{"formula": "disilicon dinitride oxide (Si2N2O)", "case": "O knock-on, sinoite structure, axes c < b < a, bonded to 2 Si, 200-atom cell at 0 K, kicked about 3° off the line of one of its bonds, towards that neighbour, 3° from pointing at a bonded neighbour, 84° from the c axis, on a line that passes 0.1 Å from the Si atom 1.6 Å ahead, one trajectory after a recoil of 51.4 eV", "xc": "RPBE on r2SCAN geometries", "remark": "not checked against measurements; the pseudopotentials are a few % off in the closest collision", "maximum potential energy along the trajectory relative to the perfect crystal [eV]": 37.40}
{"formula": "silicon nitride (Si3N4)", "case": "N knock-on, β-Si3N4 structure, on a threefold axis, bonded to 3 Si, 182-atom cell at 0 K, kicked about 3° off [10-10], 6° from pointing at a bonded neighbour, on a line that passes 0.2 Å from the Si atom 1.7 Å ahead, one trajectory after a recoil of 46.9 eV", "xc": "r2SCAN molecular dynamics", "PE at 2.66 fs, referenced to the perfect lattice [eV]": 18.18, "PE at 3.6 fs, referenced to the perfect lattice [eV]": 31.52, "PE at 5.36 fs, referenced to the perfect lattice [eV]": 18.58, "PE at 8.2 fs, referenced to the perfect lattice [eV]": 6.02, "PE at 12.1 fs, referenced to the perfect lattice [eV]": 10.65, "PE at 17.09 fs, referenced to the perfect lattice [eV]": 12.98}
{"formula": "aluminum antimonide (AlSb)", "sg": "F-43m", "case": "Al knock-on, bonded to 4 Sb, 144-atom cell at 0 K, kicked about 3° off [111], 3° from pointing at a bonded neighbour, on a line that passes 0.1 Å from the Sb atom 2.7 Å ahead, one trajectory after a recoil of 13.1 eV", "xc": "r2SCAN molecular dynamics", "PE at 408.19 fs, referenced to the perfect lattice [eV]": 8.07, "PE at 607.85 fs, referenced to the perfect lattice [eV]": 7.78, "PE at 914.64 fs, referenced to the perfect lattice [eV]": 7.07}
{"formula": "gallium antimonide (GaSb)", "sg": "F-43m", "case": "Ga knock-on, bonded to 4 Sb, 144-atom cell at 0 K, kicked along [-1 0.15 0.55], 46° from pointing at a bonded neighbour, on a line that passes 1.2 Å from the Sb atom 4.9 Å ahead, one trajectory after a recoil of 24.8 eV", "xc": "PBEsol on r2SCAN geometries", "remark": "not checked against measurements", "maximum potential energy along the trajectory relative to the perfect crystal [eV]": 16.25}
{"formula": "molybdenum disulfide (MoS2)", "case": "S knock-on, 2H polytype, bonded to 3 Mo, 150-atom cell at 0 K, at r2SCAN+rVV10's lattice, kicked about 3° off the line of one of its bonds, towards that neighbour, 3° from pointing at a bonded neighbour, 47° from the c axis, on a line that passes 0.1 Å from the Mo atom 2.4 Å ahead, one trajectory after a recoil of 24.8 eV", "xc": "r²SCAN", "remark": "not checked against measurements", "maximum potential energy along the trajectory relative to the perfect crystal [eV]": 19.93}
{"formula": "indium phosphide (InP)", "sg": "F-43m", "case": "P knock-on, bonded to 4 In, 144-atom cell at 0 K, kicked along [0.75 0.4 1], 54° from pointing at a bonded neighbour, on a line that passes 1.4 Å from the P atom 3.9 Å ahead, one trajectory after a recoil of 10.9 eV", "xc": "PBEsol on r2SCAN geometries", "remark": "not checked against measurements; may be off, as a trajectory didn't conserve energy well", "maximum potential energy along the trajectory relative to the perfect crystal [eV]": 7.92}
{"formula": "Sb2Te3", "case": "recoiling Sb atom, tetradymite structure, bonded to 6 Te, 140-atom cell at 0 K, at r2SCAN+rVV10's lattice, kicked along [-0.07 1 -0.93 -0.04], 44° from pointing at a bonded neighbour, on a line that passes 2.0 Å from the Sb atom 3.8 Å ahead, one trajectory after a recoil of 9.95 eV", "xc": "r2SCAN molecular dynamics", "PE at 79.49 fs, referenced to the perfect lattice [eV]": 3.70, "PE at 114.15 fs, referenced to the perfect lattice [eV]": 6.01, "PE at 173.26 fs, referenced to the perfect lattice [eV]": 6.80, "PE at 255.76 fs, referenced to the perfect lattice [eV]": 6.96, "PE at 383.26 fs, referenced to the perfect lattice [eV]": 6.26, "PE at 578.26 fs, referenced to the perfect lattice [eV]": 5.58}
{"formula": "AlF3", "case": "recoiling Al atom, α-AlF3 structure, bonded to 6 F, 176-atom cell at 0 K, kicked along [1 -0.81 -0.19 0.09], 38° from pointing at a bonded neighbour, on a line that passes 1.0 Å from the F atom 3.4 Å ahead, one trajectory after a recoil of 42.8 eV", "xc": "r2SCAN molecular dynamics", "PE at 36.14 fs, referenced to the perfect lattice [eV]": 21.83, "PE at 55.73 fs, referenced to the perfect lattice [eV]": 25.77, "PE at 82.18 fs, referenced to the perfect lattice [eV]": 28.62, "PE at 120.06 fs, referenced to the perfect lattice [eV]": 26.55, "PE at 182.13 fs, referenced to the perfect lattice [eV]": 20.05, "PE at 269.69 fs, referenced to the perfect lattice [eV]": 18.05}
{"formula": "aluminum arsenide (AlAs)", "sg": "F-43m", "case": "As knock-on, bonded to 4 Al, 144-atom cell at 0 K, kicked along [1 0.08 0.09], 55° from pointing at a bonded neighbour, on a line that passes 1.5 Å from the Al atom 4.5 Å ahead, one trajectory after a recoil of 14.3 eV", "xc": "PBEsol on r2SCAN geometries", "remark": "not checked against measurements", "maximum potential energy along the trajectory relative to the perfect crystal [eV]": 10.15}
{"formula": "hafnium oxide (HfO2)", "case": "Hf knock-on, monoclinic baddeleyite structure, axes a < b < c, β = 99°, bonded to 7 O, 192-atom cell at 0 K, kicked along [-1 0.71 -0.52], 22° from pointing at a bonded neighbour, on a line that passes 0.8 Å from the O atom 4.9 Å ahead, one trajectory after a recoil of 32.6 eV", "xc": "PBEsol on r2SCAN geometries", "remark": "not checked against measurements", "maximum potential energy along the trajectory relative to the perfect crystal [eV]": 22.70}
{"formula": "boron nitride (BN)", "case": "N knock-on, hexagonal BN structure, bonded to 3 B, 192-atom cell at 0 K, at r2SCAN+rVV10's lattice, kicked along [0.16 -1 0.84 0.47], 60° from pointing at a bonded neighbour, on a line that passes 1.0 Å from the N atom 4.2 Å ahead, one trajectory after a recoil of 24.8 eV", "xc": "PBEsol on r2SCAN geometries", "remark": "not checked against measurements", "maximum potential energy along the trajectory relative to the perfect crystal [eV]": 18.24}
{"formula": "IGZO (InGaZnO4)", "case": "O knock-on, layered, Ga/Zn-ordered structure, axes b < a < c, bonded to 3 In and 1 Zn, 182-atom cell at 0 K, kicked along [-0.74 1 -0.52], 51° from pointing at a bonded neighbour, on a line that passes 0.7 Å from the Ga atom 3.8 Å ahead, one trajectory after a recoil of 17.2 eV", "xc": "HSE06 on r2SCAN geometries", "remark": "not checked against measurements; may be off, as a trajectory didn't conserve energy well; may depend on the k-points and the cell's size", "maximum potential energy along the trajectory relative to the perfect crystal [eV]": 12.71}
{"formula": "gallium phosphide (GaP)", "sg": "F-43m", "case": "P knock-on, bonded to 4 Ga, 144-atom cell at 0 K, kicked along [0.75 0.4 1], 54° from pointing at a bonded neighbour, on a line that passes 1.3 Å from the P atom 3.6 Å ahead, one trajectory after a recoil of 14.3 eV", "xc": "r2SCAN molecular dynamics", "PE at 40.03 fs, referenced to the perfect lattice [eV]": 10.23, "PE at 59.93 fs, referenced to the perfect lattice [eV]": 10.17, "PE at 89.48 fs, referenced to the perfect lattice [eV]": 11.90, "PE at 130.52 fs, referenced to the perfect lattice [eV]": 10.83, "PE at 196.71 fs, referenced to the perfect lattice [eV]": 11.30, "PE at 290.14 fs, referenced to the perfect lattice [eV]": 11.31}